Computed values

Calculations on BaCu$_{2}$O$_{3}$SeTi (P1) with r2SCAN meta-GGA yield a total (electronic + ionic) dielectric constant of 11.2. With HSE06 hybrid DFT, we obtain for CuLiSe (F$\bar{4}$3m) a formation enthalpy of -0.83 eV atom⁻¹. With HSE06 hybrid DFT, we obtain for Ta3NbMo3Pt (Pmmm) a formation enthalpy of -0.36 eV atom⁻¹. Calculations on ordered Ga$_{0.2}$Al$_{0.8}$N (I$\bar{4}$) with r2SCAN meta-GGA yield a calculated E$_{g}$ of 3.96 eV. With PBEsol+D3(BJ), we obtain for ordered Al$_{0.25}$In$_{0.75}$Te (Pm$\bar{3}$m) a volume per atom of 26.9 Å^3/atom. Calculations on Hg$_{4}$PbSeTe$_{4}$ (R3m) (keeping the CdHg$_{4}$SeTe$_{4}$ lattice) with M06-SX yield a calculated E$_{g}$ of 0.34 eV. Calculations on B11 AgTi (P4/nmm) (+3.6% [100]/[001] shear strain) with HISS yield a N(E) within ~0.2 eV of E$_{F}$ of 0.293 states/eV per atom, an average electron speed at the Fermi level of 4.417 10⁵ m/s, an elastic strain energy of 4.318 meV per atom and a stress in shear of 2.183 GPa. With DFT (PBEsol), we obtain for Cu$_{6}$GeLi (P$\bar{6}$m2) (remark: without LO-TO splitting) a top zone-centre optical mode of 423 1/cm. With DFT (PBEsol), we obtain for MgSn$_{2}$Y (I4/mmm) (remark: without LO-TO splitting) a top zone-centre optical mode of 230 1/cm. With HSE06 hybrid DFT, we obtain for Pb$_{2}$Rh (Fm$\bar{3}$m) a N(E) within ~0.2 eV of E$_{F}$ of 0.401 states/eV per atom and an average electron speed at the Fermi level of 9.305 10⁵ m/s. With optB86b-vdW, we obtain for AgGeP$_{3}$Si (P1) a N(E) within ~0.4 eV of E$_{F}$ of 0.139 states/eV per atom. Calculations on ordered Cs$_{1.5}$Rb$_{0.5}$N$_{3}$Cl (P4) with PET-OMat-S (machine-learned potential) (remark: without LO-TO splitting) yield a top zone-centre optical mode of 2134 1/cm.